First-principles data

Crystal & Case & Theory & Remark & Kr projectile depth at deepest penetration (from the topmost host atom, positive downward) [angstrom] & Distance of closest approach between the projectile and any F atom [angstrom] & Distance of closest approach between the projectile and any Si atom [angstrom] & Energy of the most energetic Si recoil in the target [eV] & Energy of the most energetic F recoil in the target [eV] \\
\hline
dimerized Si(100) (2×1) with a single F chemisorbed on every dimer atom & one impact of a neutral 25 eV Kr atom, normal incidence, aimed 0.1 Å from the highest Si atom, on a line passing 0.59 Å from an F 1.5 Å above the top and 0.10 Å from an Si at the top, slab at 0 K & r²SCAN molecular dynamics & one trajectory, not a mean & -0.06 & 1.80 & 2.23 & 4.36 & 10.74 \\